Simulation summary

TASK predicts that Pt substituting for Au in A15 V3Au (Pm-3n) (1 in 8) (remark: doubtful: the cells may be in different spin or electronic states, so their differences needn't come from the stated change) has a density of states within about 0.4 eV of the Fermi level of 0.949 states/eV per atom and a net spin moment of the cell of 13.94 μB.